the aqueous cleavage of the Si-N bond of SiF3-N(SiH3)2 (a cluster model of silicon nitride) by HF with acetic acid (3 further explicit waters, etchant at 1 mol/L, its parts already together, an alternative to the lowest path found, associative path) was studied in PBE0-D3(BJ)/SMD//B3LYP-D4 (remark: this method missed its lab check; ωB97M-V's Si-N barriers are far below those from measured etch rates), where its Gibbs free energy of activation ΔG‡ at 25 °C for the greatest climb from the reactants or any previously reached minimum equals 34.1 kJ mol⁻¹. the aqueous cleavage of the Si-O bond of Si(OSiH3)(OH)2-OSiH3 (a cluster model of SiO2) by water (helped by NH4⁺) (microsolvated by 3 extra waters, 1 mol/L etchant, associative route) was studied in ωB97M-V/SMD//B3LYP-D4 (remark: this method missed its lab check), where its Gibbs free energy of activation ΔG‡ at 25 °C for the greatest climb from the reactants or any previously reached minimum equals 92.7 kJ mol⁻¹, its log10 k (Eyring, per bond, k in s⁻¹, 25 °C, 1 M etchant) equals -3.4 and its log_10 of the per-bond second-order Eyring rate constant (M⁻¹ s⁻¹) at 25 °C in the dilute limit equals -3.4. the aqueous cleavage of the Si-N bond of Si(CH3)(NH2)2-NHSiH3 (a cluster model of SiCN) by HF2⁻ (3 further explicit waters, etchant at 1 mol/L, associative path) was studied in PBE0-D3(BJ)/SMD//B3LYP-D4 (remark: this method missed its lab check; probably overstates the barrier, as another protonated group would leave first; ωB97M-V's Si-N barriers are far below those from measured etch rates), where its Gibbs free energy of activation ΔG‡ at 25 °C for the greatest climb from the reactants or any previously reached minimum equals 70.8 kJ mol⁻¹ and its log10 k (Eyring, per bond, k in s⁻¹, 25 °C, 1 M etchant) equals 0.4. aqueous-phase Si–O bond rupture by HF<sub>2</sub>⁻ in a strained SiO<sub>2</sub> model (SiF<sub>2</sub>-O unit of the SiF<sub>2</sub>O(SiH<sub>2</sub>O)<sub>2</sub> ring) (microsolvated by 3 extra waters, 1 mol/L etchant, associative route) was studied in PBE0-D3(BJ)/SMD//B3LYP-D4 (remark: this method missed its lab check), where its Gibbs free energy of activation ΔG‡ at 25 °C for the greatest climb from the reactants or any previously reached minimum equals 30.6 kJ mol⁻¹ and its log10 k (Eyring, per bond, k in s⁻¹, 25 °C, 1 M etchant) equals 7.4. Within LC-ωPBE-D3(BJ)/SMD//B3LYP-D4, the aqueous oxidation of the Ge-Ge bond of GeH(GeH3)(OH)-GeH3 (a cluster model of germanium) by H2O2 (3 further explicit waters, etchant at 1 mol/L, multistep oxidation) (remark: this method missed its lab check; ωB97M-V's barriers for Ge and SiGe are far above those from measured etch rates) is found to have a Gibbs free energy of activation ΔG‡ at 25 °C for the greatest climb from the reactants or any previously reached minimum of 173.1 kJ mol⁻¹ and a log10 k (Eyring, per bond, k in s⁻¹, 25 °C, 1 M etchant) of -17.5. the Y-O cleavage reaction in the wet etch of Y silicate by aqueous OH⁻ (model cluster Y(OH)<sub>2</sub>(H<sub>2</sub>O)-OSi(OH)<sub>3</sub>) (3 more waters included explicitly, 1 mol dm⁻³ etchant, proceeds by hydrolysis) was studied in ωB97M-V/SMD//B3LYP-D4 (remark: this method missed its lab check; the metal has fewer neighbors than in many solids, so may react far more easily than its film; the metal may hold too few waters; ωB97M-V's barriers on metals are below measured ones; forms with a further bridge, which can be much lower, were left out), where its Gibbs free energy of activation ΔG‡ at 25 °C for the greatest climb from the reactants or any previously reached minimum equals 37.2 kJ mol⁻¹ and its log10 k (Eyring, per bond, k in s⁻¹, 25 °C, 1 M etchant) equals 6.3. Within ωB97M-V/SMD//B3LYP-D4, the H<sub>3</sub>PO<sub>4</sub>-aided aqueous reaction of water with the SiCN model cluster Si(NH<sub>2</sub>)<sub>3</sub>-NHSi(CH<sub>3</sub>)<sub>3</sub> that breaks the Si–N bond (3 additional explicit waters, etchant concentration 1 mol/L, associative mechanism, alternative to the lowest-energy path located) (remark: this method missed its lab check; ωB97M-V's Si-N barriers are far below those from measured etch rates) is found to have a Gibbs free energy of activation ΔG‡ at 25 °C for the greatest climb from the reactants or any previously reached minimum of 91.9 kJ mol⁻¹. Si–C bond hydrolysis of the low-k SiCOH model cluster Si(OSiH<sub>3</sub>)(OH)<sub>2</sub>-CH<sub>3</sub> in liquid water (3 further explicit waters, in pure water, a second alternative to the lowest path found, dissociative path) was studied in r2SCAN-D4/SMD//B3LYP-D4 (remark: this method missed its lab check; rough, as a constrained structure stands in for a saddle), where its Gibbs free energy of activation ΔG‡ at 25 °C for the greatest climb from the reactants or any previously reached minimum equals 186.3 kJ mol⁻¹. Within ωB97M-V/C-PCM//B3LYP-D4, Sn–N bond scission by HCl(aq) in the Sn(OH)<sub>3</sub>-NHSn(OH)<sub>3</sub> cluster model of an oxidized Sn nitride surface (microsolvated by 3 additional H2O, c(preassociated etchant) = 1 mol/L, entering ligand first adds to the metal center) (remark: this method missed its lab check; the metal has fewer neighbors than in many solids, so may react far more easily than its film; the metal may hold too few waters; ωB97M-V's barriers on metals are below measured ones; forms with a further bridge, which can be much lower, were left out) is found to have a Gibbs free energy of activation ΔG‡ at 25 °C for the greatest climb from the reactants or any previously reached minimum of 53.6 kJ mol⁻¹ and a log10 of the pseudo-first-order Eyring rate constant per bond in s⁻¹ at 25 °C and 1 mol/L preassociated etchant of 3.4. Si–O scission (cluster: Si(CH<sub>3</sub>)<sub>2</sub>F-OSiH<sub>3</sub>, model for: low-k OSG, etchant: aq. OH⁻) (microsolvated by 3 extra waters, 1 mol/L etchant, associative route) was studied in PBE0-D3(BJ)/SMD//B3LYP-D4 (remark: this method missed its lab check), where its Gibbs free energy of activation ΔG‡ at 25 °C for the greatest climb from the reactants or any previously reached minimum equals 54.2 kJ mol⁻¹ and its log10 k (Eyring, per bond, k in s⁻¹, 25 °C, 1 M etchant) equals 3.3. the wet-etch step in which HF in water breaks the In-P bond of the InP cluster model InCl<sub>2</sub>(H<sub>2</sub>O)-PH<sub>2</sub> (3 addl. explicit H2O, 1 M etchant, alt. path (not lowest found), ligand association at the metal first) was studied in ωB97M-V/SMD//B3LYP-D4 (remark: this method missed its lab check; rough, as a constrained structure stands in for a saddle; the metal has fewer neighbors than in many solids, so may react far more easily than its film; the metal may hold too few waters; ωB97M-V's barriers on metals are below measured ones), where its Gibbs free energy of activation ΔG‡ at 25 °C for the greatest climb from the reactants or any previously reached minimum equals 68.2 kJ mol⁻¹. the aqueous-phase hydrolysis of the Ge-O linkage by water in the GeCl<sub>2</sub>(OH)-OGeH<sub>3</sub> cluster representing GeO<sub>2</sub> (associative pathway in pure water, 3 extra explicit H2O) was studied in PBE0-D3(BJ)/SMD//B3LYP-D4 (remark: this method missed its lab check), where its Gibbs free energy of activation ΔG‡ at 25 °C for the greatest climb from the reactants or any previously reached minimum equals 32.3 kJ mol⁻¹ and its per-bond log10 TST rate (rate in s⁻¹) in water alone at T = 25 °C equals 7.1. the hydrolytic splitting of the Ge–Ge bond of the Ge model cluster Ge(GeH<sub>3</sub>)(OH)<sub>2</sub>-GeH<sub>3</sub> in water with the help of H<sub>3</sub>PO<sub>4</sub> (reactants plus 3 explicit H2O, etchant conc. 1 M, direct non-adduct route) was studied in r2SCAN-D4/SMD//B3LYP-D4 (remark: this method missed its lab check; ωB97M-V's barriers for Ge and SiGe are far above those from measured etch rates), where its Gibbs free energy of activation ΔG‡ at 25 °C for the greatest climb from the reactants or any previously reached minimum equals 124.6 kJ mol⁻¹ and its log10 k (Eyring, per bond, k in s⁻¹, 25 °C, 1 M etchant) equals -9.0. Within ωB97M-V/SMD//B3LYP-D4, the aqueous cleavage of the Ga-O bond of Ga(OH)F(H2O)-OGa(OH)2(H2O) (a cluster model of Ga2O3) by H2O2 (keeping its O-O bond) (3 further explicit waters, etchant at 1 mol/L, an alternative to the lowest path found, a path on which the metal first binds the new group) (remark: this method missed its lab check; the metal has fewer neighbors than in many solids, so may react far more easily than its film; the metal may hold too few waters; ωB97M-V's barriers on metals are below measured ones; forms with a further bridge, which can be much lower, were left out) is found to have a Gibbs free energy of activation ΔG‡ at 25 °C for the greatest climb from the reactants or any previously reached minimum of 49.9 kJ mol⁻¹. the aqueous cleavage of the Si-O bond of Si(OH)3-OAl(OH)2(H2O) (a cluster model of a silicate of Al) by water (helped by H3PO4) (3 further explicit waters, etchant at 1 mol/L, an alternative to the lowest path found, associative path) was studied in ωB97M-V/C-PCM//B3LYP-D4 (remark: this method missed its lab check; the metal has fewer neighbors than in many solids, so may react far more easily than its film; the metal may hold too few waters; forms with a further bridge, which can be much lower, were left out), where its Gibbs free energy of activation ΔG‡ at 25 °C for the greatest climb from the reactants or any previously reached minimum equals 88.6 kJ mol⁻¹. the aqueous cleavage of the Ge-Si bond of Ge(OSiH3)3-SiH3 (a cluster model of SiGe under its native oxide) by F⁻ (microsolvated by 3 extra waters, 1 mol/L etchant, associative route) was studied in PBE0-D3(BJ)/SMD//B3LYP-D4 (remark: this method missed its lab check; B3LYP-D4 and ωB97M-V disagree, so the saddle may be misplaced; ωB97M-V's barriers for Ge and SiGe are far above those from measured etch rates), where its Gibbs free energy of activation ΔG‡ at 25 °C for the greatest climb from the reactants or any previously reached minimum equals 165.4 kJ mol⁻¹ and its log10 k (Eyring, per bond, k in s⁻¹, 25 °C, 1 M etchant) equals -16.2. Within ωB97M-V/C-PCM//B3LYP-D4, Si-Si bond cleavage by aqueous HF in the SiH<sub>2</sub>(OH)-Si(SiH<sub>3</sub>)(GeH<sub>3</sub>)<sub>2</sub> cluster model of SiGe (3 additional explicit waters, etchant concentration 1 mol/L, associative mechanism, alternative to the lowest-energy path located) (remark: this method missed its lab check) is found to have a Gibbs free energy of activation ΔG‡ at 25 °C for the greatest climb from the reactants or any previously reached minimum of 83.6 kJ mol⁻¹. the reaction in water in which the HO<sub>2</sub>⁻ anion oxidizes the Ge–H bond of GeH<sub>3</sub>-H (concerted oxidation with 3 additional explicit waters, etchant concentration 1 mol L⁻¹) was studied in PBE0-D3(BJ)/SMD//B3LYP-D4 (remark: this method missed its lab check; ωB97M-V's barriers for Ge and SiGe are far above those from measured etch rates), where its Gibbs free energy of activation ΔG‡ at 25 °C for the greatest climb from the reactants or any previously reached minimum equals 115.1 kJ mol⁻¹ and its log10 k (Eyring, per bond, k in s⁻¹, 25 °C, 1 M etchant) equals -7.4. Within ωB97M-V/SMD//B3LYP-D4, HO<sub>2</sub>⁻-mediated Si–H bond oxidation of the SiGe model cluster Si(GeH<sub>3</sub>)(SiH<sub>3</sub>)<sub>2</sub>–H in aqueous solution (3 more waters included explicitly, 1 mol dm⁻³ etchant, oxidation proceeds stepwise) (remark: this method missed its lab check; probably too high, as this functional overestimates saddles with a long O-O bond) is found to have a Gibbs free energy of activation ΔG‡ at 25 °C for the greatest climb from the reactants or any previously reached minimum of 94.2 kJ mol⁻¹, a log10 k (Eyring, per bond, k in s⁻¹, 25 °C, 1 M etchant) of -3.7 and a log_10 of the per-bond second-order Eyring rate constant (M⁻¹ s⁻¹) at 25 °C in the dilute limit of -3.7. Si–C bond cleavage in the SiC or SiCO cluster model Si(CH<sub>2</sub>SiH<sub>3</sub>)F<sub>2</sub>-CH<sub>2</sub>SiH<sub>3</sub> by HF<sub>2</sub>⁻ in aqueous solution (microsolvated by 3 extra waters, 1 mol/L etchant, associative route) was studied in r2SCAN-D4/SMD//B3LYP-D4 (remark: this method missed its lab check), where its Gibbs free energy of activation ΔG‡ at 25 °C for the greatest climb from the reactants or any previously reached minimum equals 126.2 kJ mol⁻¹ and its log10 k (Eyring, per bond, k in s⁻¹, 25 °C, 1 M etchant) equals -9.3. Within PBE0-D3(BJ)/SMD//B3LYP-D4, the aqueous oxidation of the Si-Ge bond of SiH(GeH3)(OH)-GeH3 (a cluster model of SiGe) by H2O2 (3 further explicit waters, etchant at 1 mol/L, multistep oxidation) (remark: this method missed its lab check; ωB97M-V's barriers for Ge and SiGe are far above those from measured etch rates) is found to have a Gibbs free energy of activation ΔG‡ at 25 °C for the greatest climb from the reactants or any previously reached minimum of 77.8 kJ mol⁻¹ and a log10 k (Eyring, per bond, k in s⁻¹, 25 °C, 1 M etchant) of -0.8. aqueous Ge-O scission with the HF/H<sub>3</sub>O⁺ pair as the etchant (Ge(OH)<sub>3</sub>-OGe(OH)<sub>3</sub> cluster for GeO<sub>2</sub>) (3 extra explicit H2O, [preassociated etchant] = 1 M, associative mechanism) was studied in ωB97M-V/C-PCM//B3LYP-D4 (remark: this method missed its lab check), where its Gibbs free energy of activation ΔG‡ at 25 °C for the greatest climb from the reactants or any previously reached minimum equals 52.1 kJ mol⁻¹ and its log10 of the pseudo-first-order Eyring rate constant per bond in s⁻¹ at 25 °C and 1 mol/L preassociated etchant equals 3.7. Within DLPNO-CCSD(T)/CBS//B3LYP-D4 plus ωB97M-V/SMD solvation, Si-Si bond oxidation in an aqueous medium with HO<sub>2</sub>⁻ as the oxidant (silicon represented by a Si(SiH<sub>3</sub>)<sub>2</sub>F-SiH<sub>3</sub> cluster) (3 more waters included explicitly, 1 mol dm⁻³ etchant, oxidation proceeds stepwise) (remark: this method missed its lab check; rough, as its top isn't a saddle) is found to have a ΔG‡(25 °C, largest rise from reactants or any earlier minimum, incl. off-path) of 30.5 kJ mol⁻¹ and a log10 k (Eyring, per bond, k in s⁻¹, 25 °C, 1 M etchant) of 7.5. the aqueous cleavage of the Ge-O bond of GeH(GeH3)2-OH (a cluster model of germanium) by HF2⁻ (3 additional explicit waters, etchant concentration 1 mol/L, associative mechanism, alternative to the lowest-energy path located) was studied in r2SCAN-D4/SMD//B3LYP-D4 (remark: this method missed its lab check; rough, as a constrained structure stands in for a saddle), where its Gibbs free energy of activation ΔG‡ at 25 °C for the greatest climb from the reactants or any previously reached minimum equals 53.1 kJ mol⁻¹.